formula, system, theory, remark, result
metal–ligand bond scission on Rh(211) (Rh(cyclo[CCHCHCHCH])(cod)* → Rh(cod)* + cyclo[CCHCHCHCH]*), "cod: 1,5-cyclooctadiene", optB88-vdW//rev-vdW-DF2, "the same calculation in rev-vdW-DF2 missed its lab check; no saddle, and the path may rise further", energy of the proposed path's top above the adsorbed reactant 0.52 eV
reaction cyclo[CH(SiCl₂)CHCHCHCH]* → (Cp)* + SiCl₂* on Si-terminated TaSi₂(10-12), -, RPBE//rev-vdW-DF2, no saddle was found on the path, energy of the proposed path's top above the adsorbed reactant 0.68 eV
the reaction SiO* → O* + Si* on Al-terminated Al3Ti(110), -, r2SCAN+rVV10//rev-vdW-DF2, "the same calculation in rev-vdW-DF2 missed its lab check; no saddle, as the path falls straight to the products; the top lies below the separated reactants or products", energy of the proposed path's top above the adsorbed reactant -0.13 eV; energy of the proposed path's top relative to the gas-phase reactant -2.96 eV
the reaction SiF2CH3* → CH3* + SiF2* on Ni-terminated δ-Ni2Si(100) (axes b < a < c), -, optB88-vdW//rev-vdW-DF2, the same calculation in rev-vdW-DF2 missed its lab check; no saddle was found on the path, energy of the proposed path's top above the adsorbed reactant 0.55 eV
the reaction TaH2* → TaH* + H* on N-terminated ε-TaN(10-11), -, RPBE//rev-vdW-DF2, "no saddle, as the path falls straight to the products", energy of the proposed path's top above the adsorbed reactant 0.52 eV
the reaction Ru(cyclo[CCHCHCHCHCH])* → Ru* + cyclo[CCHCHCHCHCH]* on Ru(10-15), -, r2SCAN+rVV10//rev-vdW-DF2, "the same calculation in rev-vdW-DF2 missed its lab check; no saddle, and the path may rise further", energy of the proposed path's top above the adsorbed reactant 0.36 eV
Ir(CH₂CHCH₂)₂(CH₂CCH₂)* → Ir(CH₂CHCH₂)₂* + CH₂CCH₂* on Si-terminated IrSi(011) (lattice parameters b < a < c), -, rev-vdW-DF2, "this method missed its lab check; the barrier may be far too high, as the path may not begin at the reactant's lowest pose; no saddle was found on the path", energy of the proposed path's top above the adsorbed reactant 0.86 eV
decomposition of adsorbed Al(CH₃)₃ to adsorbed Al(CH₃)₂ and adsorbed CH₃ on the Mo(321) surface, -, optB88-vdW//rev-vdW-DF2, the same calculation in rev-vdW-DF2 missed its lab check; no saddle was found on the path, energy of the proposed path's top above the adsorbed reactant 0.04 eV; energy of the proposed path's top relative to the gas-phase reactant -2.33 eV
Al(CH₂CHCH₂)(C₂H₅)* dissociation into Al(C₂H₅)* and CH₂CHCH₂* on the Al/Ni-terminated NiAl(110) surface, -, optB88-vdW//rev-vdW-DF2, the same calculation in rev-vdW-DF2 missed its lab check; no saddle was found on the path, energy of the proposed path's top above the adsorbed reactant 0.39 eV
surface reaction SiClI₃(a) → SiI₃(a) + Cl(a) on the Si termination of TiSi(210) (unit cell axes b < c < a), -, RPBE//rev-vdW-DF2, an adsorbate has partly split; an earlier saddle may be higher; it probably has a faster way to split; no saddle was found on the path, energy of the proposed path's top above the adsorbed reactant 0.59 eV
the reaction COH* → OH* + C* on Sc/Si-terminated ScSi(010) (axes c < a < b), -, r2SCAN+rVV10//rev-vdW-DF2, "the same calculation in rev-vdW-DF2 missed its lab check; the program warned about an electronic state; no saddle, as the path falls straight to the products", energy of the proposed path's top above the adsorbed reactant 0.00 eV
fragmentation of adsorbed W(CO)₄ into W(CO)₃ and CO adspecies on Si-terminated t-WSi₂(112), -, r2SCAN+rVV10//rev-vdW-DF2, "the same calculation in rev-vdW-DF2 missed its lab check; no saddle, as the path falls straight to the products", energy of the proposed path's top above the adsorbed reactant 0.29 eV